{"compound": "Ti2CO2", "space_group": "I-4m2", "system": "at p = 8 GPa", "method": "BLYP", "theoretical E_gap [eV]": 0.92}
{"compound": "Ga3V3N8", "space_group": "P-6", "system": "-1% biaxial strain in the (0001) plane", "method": "PBEsol", "strain perpendicular to the (0001) plane [%]": 0.767}
{"compound": "TaWN2", "space_group": "P3m1", "method": "SCAN", "atomic volume [Å³/atom]": 12.2}
{"compound": "CdHgSTe", "space_group": "Pmm2", "method": "PBEsol", "heat of formation [eV atom⁻¹]": -0.29}
{"compound": "LiO8", "space_group": "C2/m", "method": "PBE+D3(BJ)", "DOS near EF (about ±0.2 eV) [states/eV per atom]": 0.358}
{"compound": "GeSi2O6", "space_group": "C2", "system": "-3% (001) biaxial strain", "method": "PBEsol", "atomic volume [Å³/atom]": 12.4}
{"compound": "ScInN2", "space_group": "R-3m", "system": "uniaxial strain ∥ [0001]: +1.5%", "method": "PET-MAD-S 1.6 (machine-learned potential)", "energy relative to the unstrained structure [meV atom⁻¹]": 3.038, "axial stress under uniaxial loading (tensile positive) [GPa]": 5.378}
{"compound": "rutile FeF2", "space_group": "P4_2/mnm", "method": "PBEsol", "bulk modulus B0 [GPa]": 112, "lab value": "bulk modulus = 100 GPa (rutile, single crystal, 298 K, isothermal, high-pressure X-ray diffraction)"}
{"compound": "Ta2Nb2VMoN6", "space_group": "P-6", "system": "uniaxial strain ∥ [0001]: +2%", "method": "r2SCAN", "atomic volume [Å³/atom]": 11.1}
{"compound": "Ag2PbSnS4", "space_group": "C2/m", "method": "PBE", "DOS near EF (about ±0.2 eV) [states/eV per atom]": 0.215}
{"compound": "CsSnI2Br", "space_group": "P4/mmm", "system": "+2.4% (001) biaxial strain", "method": "revPBE", "remark": "doubtful", "energy relative to the unstrained structure [meV atom⁻¹]": 6.125}
{"compound": "Sc2Ge2Se5", "space_group": "P-3m1", "method": "RPBE", "theoretical E_gap [eV]": 0.80}
{"compound": "CoCu", "space_group": "P-6m2", "method": "PBE", "magnetic moment per atom [μB per atom]": 0.79}
{"compound": "WMo2ReS8", "space_group": "Pmm2", "system": "uniaxial strain ∥ [001]: +0.75%", "method": "PBE+D3(BJ)", "longest S–X distance (X = first-shell neighbor) [angstrom]": 2.446, "mean transverse strain ε_trans [%]": -0.125}
{"compound": "Fe3O5", "space_group": "Amm2", "method": "MACE-MPA-0 (machine-learned potential)", "remark": "doubtful", "bulk modulus B0 [GPa]": 149}
{"compound": "Al3N2P", "space_group": "Amm2", "method": "r2SCAN+rVV10", "remark": "doubtful: it includes the strain energy of another functional's geometry", "heat of formation [eV atom⁻¹]": -0.40}